Simulation summary

We ran HSE on the (100) surface of CaCo4In6 in I-42m (9.9 Å film) and found that its WF is 4.0 eV.